HSE06 run on Ti2Sn in P63/mmc, Sb-for-Sn substitution (Sb(Sn)), 25% Sb substitution finished: density of electronic states g(E) within roughly 0.4 eV on either side of the Fermi level = 0.621 states/eV per atom
PET-OMAD-S (machine-learned potential) run on CsI2 in C2/m finished: formation energy = -1.23 eV per atom
PBEsol run on SrSiF in C2/m finished: hole conductivity effective mass (directional harmonic mean) = 1.131 mₑ
PBEsol run on PbS (lead sulphide) in P63/mmc, (11-20) facet, 4.1-Å-thick slab finished: E_surf = 0.28 J/m²
PBEsol run on BaPdAg2In4 in R-3m (remark: doubtful) finished: density of electronic states g(E) within roughly 0.2 eV on either side of the Fermi level = 0.407 states/eV per atom
PBEsol run on H2CuSe2O6 in P21/c, Cr-for-Cu substitution (Cr(Cu)), 1/4 substitution (remark: not the ground state) finished: total magnetization of the cell = 5 μB, maximum local spin moment = 2.458 μB
PBEsol run on DyAlO3 in Pnma finished: total magnetic moment per atom = 1.00 μB per atom
r²SCAN run on ScZrN2 in P4/mmm finished: unit cell dimension a = 3.213 Å, unit-cell parameter c = 4.530 Å, ρ = 5.830 g/cm3, mean nearest-neighbour distance = 2.265 Å, closest atom–atom distance = 2.265 Å
LDA run on V6Ge2P in P31m, neutral vanadium on the Ge site, 27 atoms per supercell, pure elements as reference (remark: doubtful: it includes the strain energy of another functional's geometry) finished: energy of formation = 1.45 eV
r²SCAN run on Zr3GeO8 in I-42m, Re substituting for Zr (4-fold site), 1 in 12 finished: total magnetization of the cell = 1 μB, maximum local spin moment = 0.543 μB
SCAN+rVV10 run on RbBeF3(001) in P212121, 18.8-Å-thick slab finished: IP = 7.70 eV
HSE06 run on ZrNbGe2Sb2 in P4mm, neutral Nb on the Zr site (Nb(Zr)), 24-atom supercell finished: density of electronic states g(E) within roughly 0.4 eV on either side of the Fermi level = 0.243 states/eV per atom